Task: estimate the harmonic transition-state theory on RPBE//rev-vdW-DF2 result for the reaction RuCl2(CO)3* + Si* → RuCl(CO)3* + SiCl* on Ru(0001) (remark: only an estimate, as no saddle converged; further bonds break past the saddle).
Answer: log₁₀(k1/s⁻¹), forward step, per site with θ = 1 for each adsorbed reactant, T = 200 °C 5.2, log₁₀(k1/s⁻¹), forward step, per site with θ = 1 for each adsorbed reactant, T = 300 °C 6.4, log₁₀(k1/s⁻¹), forward step, per site with θ = 1 for each adsorbed reactant, T = 400 °C 7.2 and log10 of the backward rate constant in site⁻¹ s⁻¹ at 300 °C and unit coverages 1.2

Q: What does harmonic transition-state theory on optB88-vdW//rev-vdW-DF2 give for the dissociation of adsorbed CH3CH2C(O)CCHC into adsorbed CH3CHC(O)CCHC and H on Mo(110) (remark: the same calculation in rev-vdW-DF2 missed its lab check on barriers)?
A: The log10 kf(200 °C) in s⁻¹ is 6.1, the log10 kf(300 °C) in s⁻¹ is 7.3, the log10 kf(400 °C) in s⁻¹ is 8.0 and the log10 of the backward rate constant in site⁻¹ s⁻¹ at 300 °C and unit coverages is 5.3.

Q: What does harmonic transition-state theory on r2SCAN+rVV10//rev-vdW-DF2 give for the dissociation of adsorbed CHNH2 into adsorbed CHNH and H on Rh(111) (remark: the same calculation in rev-vdW-DF2 missed its lab check on barriers; the slab's lower magnetic state isn't used)?
A: The log10 kf(200 °C) in s⁻¹ is 4.3, the log10 kf(300 °C) in s⁻¹ is 6.0, the log10 kf(400 °C) in s⁻¹ is 7.1 and the log10 of the backward rate constant in site⁻¹ s⁻¹ at 300 °C and unit coverages is 2.9.